DFT results

Formula  Symmetry  Method  Absolute value of eQV_zz/h at the bismuth nucleus [MHz]  Maximum bismuth nuclear quadrupole resonance (NQR) frequency [MHz]
RbBiHgTe3  Cmcm  r2SCAN+rVV10  151  25.2